reaction Ir(acac)3* + O* → Ir(acac)2* + CH3C(O)2CHC(CH3)O* on Ir(211), acac: acetylacetonate by RPBE//rev-vdW-DF2 (remark: the path may rise further; only an estimate, as no saddle converged; further bonds break past the saddle) → E_act vs. separately adsorbed reactants 2.76 eV